Simulation summary

PW91 run on ordered Sc0.4In0.4Ga0.2N in Cm, #8, S_N defect (site 4 of 5), site fraction 1/15 (remark: doubtful: it includes the strain energy of another functional's geometry) finished: substitution energy E_sub = 1.33 eV
r²SCAN run on ordered Zr0.5Ti0.5PdSi2 in Pm, #6, Bi_Si defect (site 1 of 4), site fraction 1/16 finished: substitution energy E_sub = 1.84 eV
r2SCAN+SOC run on NbMoS2Se2 in P-6m2, #187, Sb_Se defect, site fraction 1/8 (remark: doubtful: it includes the strain energy of another functional's geometry) finished: substitution energy E_sub = 1.70 eV
r²SCAN run on W2MoGe2Si4 in Cm, Al substituting for Si (next to 2 Ge, 3 Mo, 3 Si and 2 W), 1 in 12 (remark: doubtful: it includes the strain energy of another functional's geometry) finished: substitution energy E_sub = -0.04 eV
PBE run on Na3CuO2 in R-3c, #167, Co_Cu defect, site fraction 1/4 finished: substitution energy E_sub = 0.28 eV
PBEsol run on HfZr2SiO8 in I-4, Ga substituting for Si, 1 in 4 finished: substitution energy E_sub = 4.83 eV
PBEsol run on Au in I4/mmm, Mn substituting for Au, under +1.6% of biaxial strain in the (001) plane, 1 in 27 finished: substitution energy E_sub = 2.09 eV
PBEsol run on Mg2AgZn in Fm-3m, #225, Cu_Ag defect, site fraction 1/8 (remark: doubtful: it includes the strain energy of another functional's geometry) finished: substitution energy E_sub = 0.38 eV
PBEsol run on PbFCl-type BaFI, Te_I defect, site fraction 1/8 (remark: doubtful: it includes the strain energy of another functional's geometry) finished: substitution energy E_sub = 2.69 eV
r²SCAN run on elemental silicon (Si), Sb_Si defect, site fraction 1/54 finished: substitution energy E_sub = 1.10 eV
LDA run on ordered AlAs0.5P0.5 in P3m1, #156, In_Al defect (site 5 of 6), site fraction 1/18 finished: substitution energy E_sub = 0.70 eV
optB88-vdW run on PtPdSi2 in Pmn2_1, #31, Ge_Si defect (site 1 of 2), site fraction 1/16 (remark: doubtful: it includes the strain energy of another functional's geometry) finished: substitution energy E_sub = 0.28 eV
SevenNet-l3i5 (machine-learned potential) run on CoNiSi4 in R-3m, #166, Ge_Si defect (10-fold site), site fraction 1/16 finished: substitution energy E_sub = 0.64 eV
PBE run on Ga5Al2PAs6 in Cm, Te substituting for As (site 5 of 6), 1 in 18 (remark: doubtful: it includes the strain energy of another functional's geometry) finished: substitution energy E_sub = 0.80 eV
PBE+D3(BJ) run on SiCO4 in C2221, Ge substituting for Si, 1 in 4 (remark: doubtful: it includes the strain energy of another functional's geometry) finished: substitution energy E_sub = 3.49 eV
SevenNet-l3i5 (machine-learned potential) run on InGa2P2As in P3m1, N substituting for P (next to 4 Ga), 1 in 8 finished: substitution energy E_sub = 1.94 eV
r²SCAN run on HfTaB2 in P4/mmm, N substituting for B (next to 4 Hf and 2 Ta), 1 in 16 (remark: doubtful) finished: substitution energy E_sub = -3.36 eV
PBEsol+D3 run on ordered In0.5Al0.5N in Cm, #8, O_N defect (next to 3 Al and 1 In), +1% biaxial strain in the (10-10) plane (indexed on the ordered cell), 1 in 16 (remark: doubtful: it includes the strain energy of another functional's geometry) finished: substitution energy E_sub = -1.08 eV
revPBE run on ordered Sn0.25Si0.75C in P-43m, #215, Ga_Sn defect, site fraction 1/4 finished: substitution energy E_sub = -0.08 eV
PBE run on β-trisilicon tetranitride, Ga_Si defect, site fraction 1/12 (remark: doubtful: it includes the strain energy of another functional's geometry) finished: substitution energy E_sub = 3.35 eV
SevenNet-l3i5 (machine-learned potential) run on Ca3NSb in Pm-3m, #221, As_Sb defect, site fraction 1/7 finished: substitution energy E_sub = 0.01 eV
PBEsol run on ordered Cd0.5Hg0.5S0.5Te0.5 in R3m, #160, Cu_Cd defect, site fraction 1/7 finished: substitution energy E_sub = 0.75 eV
PBE run on TaVC in P-3m1, #164, Mo_V defect, site fraction 1/8 (remark: doubtful: it includes the strain energy of another functional's geometry) finished: substitution energy E_sub = 0.22 eV
PBE+D3(BJ) run on Bi2Sb4Te9 in P-1, #2, Se_Te defect (site 3 of 5), site fraction 1/18 finished: substitution energy E_sub = -0.20 eV